Computed values

[ωB97M-V/C-PCM//B3LYP-D4] aqueous cleavage of the Si-Ge bond of Si(OH)2-Ge on an edge of a ten-atom cage cut from silicon and capped with H, as on a (100) face, with Si elsewhere (a cluster model of SiGe) by HF, 3 additional explicit water molecules, 1 M etchant, associative pathway, not the lowest path found (remark: this method missed its lab check; ωB97M-V's barriers for Ge and SiGe are far above those from measured etch rates): maximum Gibbs energy rise from the reactants or any minimum to a later transition state at 25 °C = 72.9 kJ mol⁻¹
[r²SCAN-D4/SMD//B3LYP-D4] HF2⁻-induced splitting of SiF3-NHCH3 (SiCN model cluster) at its Si–N bond under aqueous conditions, associative attack at 1 molar etchant, with 3 more water molecules included explicitly (remark: this method missed its lab check; ωB97M-V's Si-N barriers are far below those from measured etch rates): maximum Gibbs energy rise from the reactants or any minimum to a later transition state at 25 °C = 57.2 kJ mol⁻¹, log10 k (Eyring, per bond, k in s⁻¹, 25 °C, 1 M etchant) = 2.8
[PBE0-D3(BJ)/SMD//B3LYP-D4] aqueous-phase oxidation of SiH(GeH3)(OH)-GeH3 (a model cluster for SiGe) with H2SO5 at the Si-Ge bond, 3 additional explicit water molecules, 1 M preassociated etchant, stepwise oxidation (remark: this method missed its lab check; ωB97M-V's barriers for Ge and SiGe are far above those from measured etch rates): maximum Gibbs energy rise from the reactants or any minimum to a later transition state at 25 °C = 78.2 kJ mol⁻¹, base-10 logarithm of the per-bond Eyring rate in s⁻¹ at 25 °C and a pre-associated etchant concentration of 1 mol L⁻¹ = -0.9
[PBE0-D3(BJ)/SMD//B3LYP-D4] Ge-O bond breaking in the cluster Ge(GeH3)3-OGeH3, modelling the native oxide of germanium, by H3PO4 in aqueous solution, 1 M etchant, 3 more waters treated explicitly, direct channel with no intermediate adduct, distinct from the lowest-lying path found (remark: this method missed its lab check): maximum Gibbs energy rise from the reactants or any minimum to a later transition state at 25 °C = 61.5 kJ mol⁻¹
[ωB97M-V/C-PCM//B3LYP-D4] aqueous SiH2(OH)-SiH3 + H3O⁺ reaction (acid hydrolysis of the Si–Si bond in a cluster model of silicon), adduct-free direct pathway, 1 M etchant, 3 added explicit waters (remark: this method missed its lab check; probably too high, as the hydronium must stay beside the bond): maximum Gibbs energy rise from the reactants or any minimum to a later transition state at 25 °C = 170.6 kJ mol⁻¹, log10 k (Eyring, per bond, k in s⁻¹, 25 °C, 1 M etchant) = -17.1
[PBE0-D3(BJ)/SMD//B3LYP-D4] aqueous Zn(OH)(H2O)2-SeH + HBr reaction (Zn–Se cleavage, ZnSe cluster model), 3 extra explicit H2O, [preassociated etchant] = 1 M, via initial coordination of the entering group to the metal (remark: this method missed its lab check; the metal has fewer neighbors than in many solids, so may react far more easily than its film; the metal may hold too few waters; ωB97M-V's barriers on metals are below measured ones): maximum Gibbs energy rise from the reactants or any minimum to a later transition state at 25 °C = 60.6 kJ mol⁻¹, base-10 logarithm of the per-bond Eyring rate in s⁻¹ at 25 °C and a pre-associated etchant concentration of 1 mol L⁻¹ = 2.2
[r²SCAN-D4/SMD//B3LYP-D4] the aqueous cleavage of the In-O bond of In(OH)2(H2O)-OSn(OH)3 (a cluster model of an oxide of In, Ga, Zn or Sn, such as IGZO or ITO) by HF2⁻, 3 further explicit waters, etchant at 1 mol/L, a path on which the metal first binds the new group (remark: this method missed its lab check; the metal has fewer neighbors than in many solids, so may react far more easily than its film; the metal may hold too few waters; ωB97M-V's barriers on metals are below measured ones; forms with a further bridge, which can be much lower, were left out): maximum Gibbs energy rise from the reactants or any minimum to a later transition state at 25 °C = 51.7 kJ mol⁻¹, log10 k (Eyring, per bond, k in s⁻¹, 25 °C, 1 M etchant) = 3.7
[r²SCAN-D4/SMD//B3LYP-D4] Ge–Ge bond-breaking reaction of NH4⁺/HF2⁻ with GeH(OH)2-GeH3, a cluster model for germanium, in water, 3 additional explicit water molecules, 1 M preassociated etchant, associative pathway (remark: this method missed its lab check; ωB97M-V's barriers for Ge and SiGe are far above those from measured etch rates): maximum Gibbs energy rise from the reactants or any minimum to a later transition state at 25 °C = 127.5 kJ mol⁻¹, base-10 logarithm of the per-bond Eyring rate in s⁻¹ at 25 °C and a pre-associated etchant concentration of 1 mol L⁻¹ = -9.5
[r²SCAN-D4/SMD//B3LYP-D4] cluster-model (Si10, H-capped, (111)-like) corner SiF-Si bond under oxidation by H2O2 with HF in aqueous solution, 3 additional explicit water molecules, 1 M preassociated etchant, stepwise oxidation (remark: this method missed its lab check): maximum Gibbs energy rise from the reactants or any minimum to a later transition state at 25 °C = 63.6 kJ mol⁻¹, base-10 logarithm of the per-bond Eyring rate in s⁻¹ at 25 °C and a pre-associated etchant concentration of 1 mol L⁻¹ = 1.6
[r²SCAN-D4/SMD//B3LYP-D4] combined attack of HF and H3O⁺ on a GaCl2(H2O)-OGa(OH)2(H2O) cluster representing Ga2O3 with Ga–O bond rupture in aqueous medium, 3 extra explicit H2O, [preassociated etchant] = 1 M, via initial coordination of the entering group to the metal (remark: this method missed its lab check; rough, as its top isn't a saddle; the metal has fewer neighbors than in many solids, so may react far more easily than its film; the metal may hold too few waters; ωB97M-V's barriers on metals are below measured ones; forms with a further bridge, which can be much lower, were left out): maximum Gibbs energy rise from the reactants or any minimum to a later transition state at 25 °C = 23.2 kJ mol⁻¹, base-10 logarithm of the per-bond Eyring rate in s⁻¹ at 25 °C and a pre-associated etchant concentration of 1 mol L⁻¹ = 8.7
[ωB97M-V/SMD//B3LYP-D4] hydrolytic Si–N scission by the acid H3O⁺(aq) in a Si(NH2)(OH)2-NH2 cluster representing silicon nitride, 3 extra explicit H2O, [etchant] = 1 M, second alternative to the lowest path found, associative (remark: this method missed its lab check; ωB97M-V's Si-N barriers are far below those from measured etch rates): maximum Gibbs energy rise from the reactants or any minimum to a later transition state at 25 °C = 29.2 kJ mol⁻¹
[ωB97M-V/C-PCM//B3LYP-D4] aqueous cleavage of the Si-O bond of Si(OH)2-O in the ring Si(OH)2O(SiH2O)3 (a cluster model of SiO2) by HF, associative attack at 1 molar etchant, with 3 more water molecules included explicitly (remark: this method missed its lab check): maximum Gibbs energy rise from the reactants or any minimum to a later transition state at 25 °C = 71.1 kJ mol⁻¹, log10 k (Eyring, per bond, k in s⁻¹, 25 °C, 1 M etchant) = 0.3
[ωB97M-V/SMD//B3LYP-D4] the aqueous cleavage of the B-O bond of B(OH)2-OSi(OH)3 (a cluster model of borosilicate glass) by HF2⁻, no further explicit waters, etchant at 1 mol/L, associative path (remark: this method missed its lab check; with so few waters the barrier may be far off): maximum Gibbs energy rise from the reactants or any minimum to a later transition state at 25 °C = 55.5 kJ mol⁻¹, log10 k (Eyring, per bond, k in s⁻¹, 25 °C, 1 M etchant) = 3.1, dilute-limit log k at 25 °C (k = second-order Eyring rate constant per bond in M⁻¹ s⁻¹) = 5.3
[ωB97M-V/SMD//B3LYP-D4] aqueous reaction Si(NH2)F2-NHSiH3 + F⁻ + NH4⁺ (Si–N cleavage, silicon nitride cluster model), 3 additional explicit water molecules, 1 M preassociated etchant, alternative associative pathway, not the lowest path found (remark: this method missed its lab check; the vibrations don't confirm a saddle; ωB97M-V's Si-N barriers are far below those from measured etch rates): maximum Gibbs energy rise from the reactants or any minimum to a later transition state at 25 °C = 28.3 kJ mol⁻¹
[LC-ωPBE-D3(BJ)/SMD//B3LYP-D4] aqueous reaction of water with the SiO2 model cluster Si(OSiH3)F2-OSiH3 that breaks the Si–O bond, no explicit water beyond the model, etchant concentration 1 mol·L⁻¹, secondary associative path (not the lowest found) (remark: this method missed its lab check): maximum Gibbs energy rise from the reactants or any minimum to a later transition state at 25 °C = 125.4 kJ mol⁻¹
[r²SCAN-D4/SMD//B3LYP-D4] aqueous-phase scission of the silicon–oxygen bond in SiF3-OSiH3 (a molecular model for SiO2) by the F⁻ ion, associative attack at 1 molar etchant, with 4 more water molecules included explicitly (remark: this method missed its lab check): maximum Gibbs energy rise from the reactants or any minimum to a later transition state at 25 °C = 25.4 kJ mol⁻¹, log10 k (Eyring, per bond, k in s⁻¹, 25 °C, 1 M etchant) = 8.3